## NaLi2Ti4Ga5 (space group P4/nmm)
r2SCAN+rVV10 results
magnetic moment: 0.00 μB/atom